Computed values

Within rev-vdW-DF2, the reaction 2 Ni(acac)2(g) + 13/2 [AlH(CH3)2]2(g) → Ni2Al3(s) + 4 Al(acac)(CH3)2(g) + 6 Al(CH3)3(g) + 13/2 H2(g) (acac: acetylacetonate) (remark: this method missed its lab check, putting depositions too far uphill) is found to have a ΔE_elec of reaction of -7.90 eV, a Gibbs free energy of reaction at 200 °C and 1 bar partial pressure of each gas of -13.52 eV, a Gibbs free energy of reaction at 300 °C and 1 bar partial pressure of each gas of -14.59 eV and a Gibbs free energy of reaction at 400 °C and 1 bar partial pressure of each gas of -15.67 eV.